Simulation summary

LAK on r2SCAN geometries gives an In atom (bonded to 5 O; 2.65 Å from the defect) at interstitial H (charge -1; as a hydroxyl; nearest metals Zn at 2.4 Å, Ga at 2.5 Å, In at 2.6 Å, In at 2.7 Å and Zn at 3.0 Å) in a-InGaZnO4 model prepared by cooling at 3 K/ps (remark: such values missed their lab check, which had only other elements; a learned potential made the glass; it may ionize in a larger cell; metals trap two of the electrons, and in HSE06 such forms are almost never as stable as charge +1; includes a lasting rearrangement of the glass; the sign means little, as η is near 1) a quadrupole coupling C_Q of ¹¹⁵In of -208 MHz.
HSE06 on r2SCAN geometries gives an In atom (bonded to 5 O; 3.57 Å from the defect) at interstitial H (charge -1; as H on metal; nearest metals In at 1.9 Å, Zn at 2.0 Å, In at 2.0 Å, Ga at 3.2 Å and In at 3.5 Å) in a-In–Ga–Zn–O with cation ratio In:Ga:Zn = 4:1:1 (remark: such values missed their lab check, which had only other elements; a learned potential made the glass; usually not the lowest form at this charge) a quadrupole coupling C_Q of ¹¹⁵In of -164 MHz.
LAK on r2SCAN geometries predicts that an In atom (with a share of the trapped electrons; neighbours O at 2.11, 2.19, 2.27 and 2.34 Å; nearest metal Zn at 2.88 Å; 1.99 Å from the defect) at an O vacancy (charge 0; the missing O was bonded to 2 In and 2 Zn; nearest metals Zn at 1.7 Å, In at 2.0 Å, Zn at 2.3 Å, In at 2.5 Å and In at 3.2 Å) in amorphous In-Ga-Zn oxide (In:Ga:Zn = 3:1:2) (remark: such values missed their lab check, which had only other elements; a learned potential made the glass; it may ionize in a larger cell) has a quadrupole coupling C_Q of ¹¹⁵In of -230 MHz and a field-gradient asymmetry η of 0.32.
HSE06 on r2SCAN geometries gives an In atom (neighbours O at 2.13, 2.14, 2.16 and 2.18 Å; H at 1.77 Å; nearest metal In at 3.18 Å; 1.77 Å from the defect) at interstitial H (charge -1; as H on metal; nearest metals In at 1.8 Å, In at 2.0 Å, Ga at 3.3 Å, Ga at 3.4 Å and Ga at 3.5 Å) in amorphous In-Ga oxide (In:Ga = 3:1) (remark: such values missed their lab check, which had only other elements; a learned potential made the glass; usually not the lowest form at this charge; includes a lasting rearrangement of the glass) a quadrupole coupling C_Q of ¹¹⁵In of -256 MHz and a field-gradient asymmetry η of 0.20.
r2SCAN gives an In atom (bonded to 6 O; to 5 O without the defect; 3.52 Å from the defect) at interstitial H (charge -1; as H on metal; nearest metals In at 1.8 Å, In at 1.9 Å, Ga at 3.1 Å, Ga at 3.3 Å and In at 3.3 Å) in a-In–Ga–Zn–O with cation ratio In:Ga:Zn = 10:1:1 (remark: such values missed their lab check, which had only other elements; a learned potential made the glass; usually not the lowest form at this charge; includes a lasting rearrangement of the glass) a quadrupole coupling C_Q of ¹¹⁵In of -103 MHz and a field-gradient asymmetry η of 0.72.
HSE06 on r2SCAN geometries gives an In atom (bonded to 5 O and 1 H; to 5 O without the defect; 2.08 Å from the defect) at interstitial H (charge -1; as H on metal; nearest metals Ga at 1.8 Å, In at 2.1 Å, Zn at 2.6 Å, Zn at 2.7 Å and In at 3.0 Å) in a-In–Ga–Zn–O with cation ratio In:Ga:Zn = 2:1:1 (remark: such values missed their lab check, which had only other elements; a learned potential made the glass; usually not the lowest form at this charge) a quadrupole coupling C_Q of ¹¹⁵In of -182 MHz.
r2SCAN predicts that an In atom (bonded to 5 O; 3.13 Å from the defect) at interstitial H (charge -1; as a hydroxyl; nearest metals In at 2.7 Å, In at 2.7 Å, In at 2.8 Å, In at 3.0 Å and In at 3.1 Å) in amorphous In2O3 (remark: such values missed their lab check, which had only other elements; a learned potential made the glass; it may ionize in a larger cell; metals trap two of the electrons, and in HSE06 such forms are almost never as stable as charge +1) has a quadrupole coupling C_Q of ¹¹⁵In of 153 MHz and a field-gradient asymmetry η of 0.71.
HSE06 on r2SCAN geometries predicts that an In atom (bonded to 6 O; to 5 O without the defect; 3.76 Å from the defect) at an O vacancy holding one H (charge -1; as H on metal; the missing O was bonded to 1 In, 1 Ga and 2 Zn; nearest metals Zn at 2.0 Å, In at 2.1 Å, Zn at 2.3 Å, Ga at 2.4 Å and Zn at 2.9 Å) in a-In–Ga–Zn–O with cation ratio In:Ga:Zn = 5:1:6 (remark: such values missed their lab check, which had only other elements; a learned potential made the glass; it may ionize in a larger cell; metals trap two of the electrons, and in HSE06 such forms are almost never as stable as charge +1; the sign means little, as η is near 1) has a quadrupole coupling C_Q of ¹¹⁵In of -181 MHz.
LAK on r2SCAN geometries predicts that an In atom (bonded to 5 O and 1 H; to 5 O without the defect; 2.31 Å from the defect) at an O vacancy holding one H (charge +1; as H on metal; the missing O was bonded to 3 In and 1 Zn; nearest metals Zn at 1.6 Å, In at 2.1 Å, In at 2.6 Å, Zn at 3.0 Å and In at 3.0 Å) in a-In–Ga–Zn–O with cation ratio In:Ga:Zn = 5:1:3 (remark: such values missed their lab check, which had only other elements; a learned potential made the glass) has a quadrupole coupling C_Q of ¹¹⁵In of 307 MHz.
HSE06 on r2SCAN geometries predicts that an In atom (neighbours O at 2.14, 2.14, 2.18, 2.34, 2.59 and 2.60 Å; H at 1.90 Å; nearest metal In at 3.09 Å; 1.9 Å from the defect) at an O vacancy holding one H (charge +1; as H on metal; the missing O was bonded to 4 In; nearest metals In at 2.1 Å, In at 2.2 Å, In at 2.3 Å, Ga at 3.3 Å and In at 3.6 Å) in a-InGaO (In:Ga = 1:2) (remark: such values missed their lab check, which had only other elements; a learned potential made the glass) has a quadrupole coupling C_Q of ¹¹⁵In of 243 MHz and a field-gradient asymmetry η of 0.76.
LAK on r2SCAN geometries gives an In atom (bonded to 5 O; to 6 O without the defect; 2.39 Å from the defect) at an O vacancy holding two H (charge +2; as one H on metal and a hydroxyl; the missing O was bonded to 1 In and 2 Ga; nearest metals Ga at 1.8 Å, Ga at 1.9 Å, In at 2.4 Å, Ga at 3.4 Å and In at 3.8 Å) in a-InGaO (In:Ga = 1:1) (remark: such values missed their lab check, which had only other elements; a learned potential made the glass) a quadrupole coupling C_Q of ¹¹⁵In of 288 MHz.